First-principles data

When orthorhombic Na$_2$AgMgBr$_5$ (Cmc2$_1$) is calculated with r²SCAN+rVV10, the energy offset between the first and second valence bands is 0.03 eV.